compound  space group  case  theory  result
C2H12F6N6Ti  C2/m  +2.4% biaxial strain in the (001) plane, other dimensions held  r²SCAN0  theoretical min. direct gap 5.802 eV
ScAl5B2N8  P3m1  -  PET-OMat-S (machine-learned potential)  formation energy from the elements -1.1 eV atom⁻¹
InNbP2O8  No. 12  P = 6 GPa  PET-OMAD-S (machine-learned potential)  V/N 13 Å³/atom
MgBeSnPbP4  No. 40  -  PBEsol  formation energy from the elements -0.1 eV atom⁻¹